Calculated properties

AM05 gives B19 TiAu [Pmma, #51] (remark: doubtful: it includes the strain energy of another functional's geometry) an energy of formation of -0.38 eV per atom.
DFT-HSE06 predicts that Mn2 Rh1 Se8 V1 [P-1, #2] has a largest spin moment on one atom of 3.647 μB.
B1WC predicts that Al-site Ga (Ga_{Al}) (site 2 of 2) in Al2 Se1 Te3 Zn1 [P1, #1] (x_Ga = 25%) has a calculated widest gap near the Fermi level of 2.015 eV and a calculated gap between filled and empty levels of 2.015 eV.
r2SCAN+rVV10 predicts that Zn-site In (In_{Zn}) in Ca1 Rb2 S4 Zn2 [C2/m, #12] (1/8 substitution) has a net spin moment of the cell of 1 μB and a largest spin moment on one atom of 0.205 μB.
DFT-PBEsol predicts that a neutral Rh vacancy (site 2 of 3) in Y6Rh5Pd [Cmmm] (36-atom cell, from the pure elements) has a defect formation energy of 1.52 eV.
DFT-HSE06 predicts that Ca1 I1 N1 Sr1 [R3m, #160] has a calculated widest gap near the Fermi level of 3.107 eV and a calculated gap between filled and empty levels of 3.107 eV.
r2SCAN+D3(BJ)-ATM+SOC predicts that Li-site Zn (Zn_{Li}) in In1 Li1 O8 W2 [C2/c, #15] (1/4 substitution) (remark: doubtful: it includes the strain energy of another functional's geometry) has a substitution energy of 2.61 eV.
DFT-HSE06 gives a neutral Pd-site vacancy (V_{Pd}) (next to 2 Pd) in Pd3 Si1 Sr3 [P-1, #2] (supercell size: 28 atoms) a density of states within about 0.4 eV of the Fermi level of 0.411 states/eV per atom.